[r2SCAN] ScRhPdCd (space group F-43m): softest optical mode frequency at q = 0 (negative if unstable) = 133.6 cm^-1
[WC] Mg2ScZn (space group F-43m): calculated VBM–CBM gap = 0.00 eV